BaSrGa2Al2 [P4mm], Ge-on-Ga substitution (GeGa) (site 1 of 2), substitution level 1/8 / HISS+SOC / electronic DOS in a window of about ±0.4 eV centered on the Fermi energy: 0.245 states/eV per atom
CoPtIr2Ge2Si6 [Pm] / r²SCAN+rVV10 / electronic DOS in a window of about ±0.4 eV centered on the Fermi energy: 0.263 states/eV per atom / alloy formation enthalpy from the R3m parent compounds CoIrGeSi3 and PtIrGeSi3: 8.494 meV atom⁻¹